r2SCAN predicts that HfMn2W (No. 123) has a volume-normalised absorption cross-section of a small spherical particle in water over 400–700 nm of 7.0 μm²/μm³ and a volume-normalised absorption cross-section of a small spherical particle in water over 700–1350 nm of 2.1 μm²/μm³.
r2SCAN predicts that AuBa (No. 221) has a volume-normalised absorption cross-section of a small spherical particle in water over 400–700 nm of 32 μm²/μm³ and a volume-normalised absorption cross-section of a small spherical particle in water over 700–1350 nm of 15 μm²/μm³.
r2SCAN predicts that BaPt2Zn3 (No. 12) has a volume-normalised absorption cross-section of a small spherical particle in water over 400–700 nm of 21 μm²/μm³ and a volume-normalised absorption cross-section of a small spherical particle in water over 700–1350 nm of 4.5 μm²/μm³.
r2SCAN gives V5Rh4Ir (P4/mmm) a volume-normalised absorption cross-section of a small spherical particle in water over 400–700 nm of 7.7 μm²/μm³ and a volume-normalised absorption cross-section of a small spherical particle in water over 700–1350 nm of 3.7 μm²/μm³.
r2SCAN gives Ni2Si (P4/nmm) a volume-normalised absorption cross-section of a small spherical particle in water over 400–700 nm of 17 μm²/μm³ and a volume-normalised absorption cross-section of a small spherical particle in water over 700–1350 nm of 4.6 μm²/μm³.
r2SCAN gives Al15Au3Cu2Y5 (No. 107) a volume-normalised absorption cross-section of a small spherical particle in water over 400–700 nm of 12 μm²/μm³ and a volume-normalised absorption cross-section of a small spherical particle in water over 700–1350 nm of 4.3 μm²/μm³.
r2SCAN predicts that Fe4Ta3Ti (No. 123) has a volume-normalised absorption cross-section of a small spherical particle in water over 400–700 nm of 10 μm²/μm³ and a volume-normalised absorption cross-section of a small spherical particle in water over 700–1350 nm of 4.7 μm²/μm³.
r2SCAN predicts that AgBaSi (No. 71) has a volume-normalised absorption cross-section of a small spherical particle in water over 400–700 nm of 27 μm²/μm³ and a volume-normalised absorption cross-section of a small spherical particle in water over 700–1350 nm of 6.1 μm²/μm³.
r2SCAN predicts that Ga4Ni3PdY2 (No. 115) has a volume-normalised absorption cross-section of a small spherical particle in water over 400–700 nm of 23 μm²/μm³ and a volume-normalised absorption cross-section of a small spherical particle in water over 700–1350 nm of 5.3 μm²/μm³.
r2SCAN predicts that MgYZn10 (No. 47) has a volume-normalised absorption cross-section of a small spherical particle in water over 400–700 nm of 10 μm²/μm³ and a volume-normalised absorption cross-section of a small spherical particle in water over 700–1350 nm of 4.2 μm²/μm³.
r2SCAN gives AgAs4Ca2Ni3 (No. 115) a volume-normalised absorption cross-section of a small spherical particle in water over 400–700 nm of 24 μm²/μm³ and a volume-normalised absorption cross-section of a small spherical particle in water over 700–1350 nm of 6.2 μm²/μm³.
r2SCAN gives Ag2BaCa2 (No. 36) a volume-normalised absorption cross-section of a small spherical particle in water over 400–700 nm of 53 μm²/μm³ and a volume-normalised absorption cross-section of a small spherical particle in water over 700–1350 nm of 5.6 μm²/μm³.
r2SCAN gives PbTh7 (No. 225) a volume-normalised absorption cross-section of a small spherical particle in water over 400–700 nm of 9.5 μm²/μm³ and a volume-normalised absorption cross-section of a small spherical particle in water over 700–1350 nm of 2.3 μm²/μm³.
r2SCAN gives IrPd2Pt (No. 99) a volume-normalised absorption cross-section of a small spherical particle in water over 400–700 nm of 9.9 μm²/μm³ and a volume-normalised absorption cross-section of a small spherical particle in water over 700–1350 nm of 1.8 μm²/μm³.
r2SCAN predicts that CsH3Pd (No. 194) has a volume-normalised absorption cross-section of a small spherical particle in water over 400–700 nm of 31 μm²/μm³ and a volume-normalised absorption cross-section of a small spherical particle in water over 700–1350 nm of 1.3 μm²/μm³.
r2SCAN predicts that Ca2Mg3Ga2 (C2/m) has a volume-normalised absorption cross-section of a small spherical particle in water over 400–700 nm of 22 μm²/μm³ and a volume-normalised absorption cross-section of a small spherical particle in water over 700–1350 nm of 3.8 μm²/μm³.
r2SCAN+rVV10 predicts that InMg3Te4 (No. 121) has a volume-normalised absorption cross-section of a small spherical particle in water over 400–700 nm of 6.2 μm²/μm³ and a volume-normalised absorption cross-section of a small spherical particle in water over 700–1350 nm of 1.6 μm²/μm³.
r2SCAN gives V2WMn (P4/mmm) a volume-normalised absorption cross-section of a small spherical particle in water over 400–700 nm of 9.8 μm²/μm³ and a volume-normalised absorption cross-section of a small spherical particle in water over 700–1350 nm of 3.4 μm²/μm³.
r2SCAN predicts that IrRu2W (No. 63) has a volume-normalised absorption cross-section of a small spherical particle in water over 400–700 nm of 5.9 μm²/μm³ and a volume-normalised absorption cross-section of a small spherical particle in water over 700–1350 nm of 3.3 μm²/μm³.
r2SCAN gives GaIn2Sn (No. 225) a volume-normalised absorption cross-section of a small spherical particle in water over 400–700 nm of 3.0 μm²/μm³ and a volume-normalised absorption cross-section of a small spherical particle in water over 700–1350 nm of 1.2 μm²/μm³.
r2SCAN gives Ba2AgAu2 (C2/m) a volume-normalised absorption cross-section of a small spherical particle in water over 400–700 nm of 35 μm²/μm³ and a volume-normalised absorption cross-section of a small spherical particle in water over 700–1350 nm of 8.0 μm²/μm³.
r2SCAN gives AsMg2Ru2 (No. 127) a volume-normalised absorption cross-section of a small spherical particle in water over 400–700 nm of 16 μm²/μm³ and a volume-normalised absorption cross-section of a small spherical particle in water over 700–1350 nm of 3.4 μm²/μm³.
r2SCAN gives Sc3PtC (Imma) a volume-normalised absorption cross-section of a small spherical particle in water over 400–700 nm of 15 μm²/μm³ and a volume-normalised absorption cross-section of a small spherical particle in water over 700–1350 nm of 8.9 μm²/μm³.
r2SCAN+rVV10 predicts that Zr3Bi2Sb (Cmcm) has a volume-normalised absorption cross-section of a small spherical particle in water over 400–700 nm of 12 μm²/μm³ and a volume-normalised absorption cross-section of a small spherical particle in water over 700–1350 nm of 4.2 μm²/μm³.